{"formula": "HfSnSi2O8", "sg": "I-4m2", "xc": "PBEsol", "direction-averaged n(0)": 2.006, "birefringence (n_e − n_o)": 0.036}
{"formula": "NaTaN₂", "sg": "I-42d, no. 122", "xc": "PBEsol", "direction-averaged n(0)": 2.384, "birefringence (n_e − n_o)": 0.191}
{"formula": "KLiS", "sg": "P-6m2", "xc": "PBEsol", "direction-averaged n(0)": 1.908, "birefringence (n_e − n_o)": 0.026}
{"formula": "ScInAl2N4", "sg": "I-4", "xc": "PBEsol", "direction-averaged n(0)": 2.451, "birefringence (n_e − n_o)": -0.054}
{"formula": "SnGeSi₂O₈", "sg": "Cmm2, no. 35", "xc": "PBEsol", "direction-averaged n(0)": 1.998}
{"formula": "Ba₂SeF₂", "sg": "I4/mmm, no. 139", "xc": "PBEsol", "direction-averaged n(0)": 2.049, "birefringence (n_e − n_o)": -0.170}
{"formula": "wolframite-type gallium niobate", "xc": "PBEsol", "direction-averaged n(0)": 2.344}
{"formula": "silicon dioxide", "sg": "P6₃22, no. 182", "case": "+1.12% shear strain between [11-20] and [1-100]", "xc": "r²SCAN", "direction-averaged n(0)": 1.445, "expt.": "unstrained SiO2 (amorphous): refractive index 1.46 (infrared)"}
{"formula": "RbLaO2", "sg": "R3m", "xc": "PBEsol", "direction-averaged n(0)": 1.965, "birefringence (n_e − n_o)": -0.139}
{"formula": "CaB₂GeO₆", "sg": "R-3, no. 148", "xc": "PBEsol", "direction-averaged n(0)": 1.828, "birefringence (n_e − n_o)": -0.139}
{"formula": "Mg3Zn4S5Se2", "sg": "R3m", "xc": "PBEsol", "direction-averaged n(0)": 2.336}
{"formula": "Mg₃ZnGe₂O₈", "sg": "R-3m, no. 166", "xc": "PBEsol", "direction-averaged n(0)": 1.935, "birefringence (n_e − n_o)": -0.042}
{"formula": "BaCa₂Sb₂", "sg": "P-3m1, no. 164", "xc": "PBEsol", "direction-averaged n(0)": 2.865}
{"formula": "LaBiO₂S", "sg": "P3m1, no. 156", "xc": "PBEsol", "direction-averaged n(0)": 2.717, "birefringence (n_e − n_o)": -0.011}
{"formula": "MgZrN₂", "sg": "R-3m, no. 166", "case": "at 10 GPa", "xc": "PBEsol", "direction-averaged n(0)": 2.995}
{"formula": "RbYSeTe", "sg": "R3m, no. 160", "xc": "PBEsol", "direction-averaged n(0)": 2.528, "birefringence (n_e − n_o)": -0.417}
{"formula": "Ca₂PbTe₃", "sg": "P-3m1, no. 164", "xc": "PBEsol", "direction-averaged n(0)": 3.078}
{"formula": "InAlO₃", "sg": "R-3, no. 148", "xc": "PBEsol", "direction-averaged n(0)": 2.032, "birefringence (n_e − n_o)": 0.020}
{"formula": "NaScS₂", "sg": "R3m, no. 160", "xc": "PBEsol", "direction-averaged n(0)": 2.505, "birefringence (n_e − n_o)": -0.457}
{"formula": "Li₄ZnAs₂", "sg": "R-3m, no. 166", "xc": "PBEsol", "direction-averaged n(0)": 2.656}
{"formula": "Lu₂YAlO₆", "sg": "R-3, no. 148", "xc": "PBEsol", "direction-averaged n(0)": 2.053, "birefringence (n_e − n_o)": -0.159}
{"formula": "MgTiRhGa", "sg": "F-43m, no. 216", "xc": "PBEsol", "direction-averaged n(0)": 4.839, "birefringence (n_e − n_o)": 0.000}
{"formula": "Rb4SSe", "sg": "R-3m", "xc": "PBEsol", "direction-averaged n(0)": 1.828, "birefringence (n_e − n_o)": -0.001}
{"formula": "LiAgSO4", "sg": "I-4", "xc": "PBEsol", "direction-averaged n(0)": 1.634, "birefringence (n_e − n_o)": 0.018}